DFT results

Al2Si2S3O3 (space group P1) by r²SCAN -> Θ_D (elastic) 616.8 K
Y6BSe3S2 (space group C2/m, No. 12) by GGA-PBEsol -> Θ_D (elastic) 380.3 K
Na5RuO4 (space group C2/m, No. 12) by SevenNet-0 (machine-learned potential) -> Θ_D (elastic) 332.0 K
Ti4Au4Al3Tl (space group P-43m, No. 215) by HSE -> Θ_D (elastic) 309.3 K
Ir2Rh2Zn2AlIn (space group P-42m, No. 111) by r²SCAN -> Θ_D (elastic) 383.6 K
YScO3 (yttrium scandate) (space group Pmn21, No. 31) by GGA-PBEsol -> Θ_D (elastic) 516.3 K
Zr2IrCo (space group Cmcm, No. 63) by GGA-PBEsol -> Θ_D (elastic) 300.4 K
ordered BaTe0.25Se0.75 (space group Im-3m, No. 229) by PET-OMAD-S (machine-learned potential) -> Θ_D (elastic) 190.3 K
BaLaGe2 (space group Cmcm) by MACE-MPA-0 (machine-learned potential) -> Θ_D (elastic) 208.3 K
TaRh (space group P4/mmm, No. 123) by GGA-PBEsol -> Θ_D (elastic) 332.4 K
CsPbCl2Br (space group P4/mbm) by GGA-PBEsol -> Θ_D (elastic) 143.4 K
Ba4AlIn3Sn4H4 (space group P3m1) by MACE-MPA-0 (machine-learned potential) -> Θ_D (elastic) 229.9 K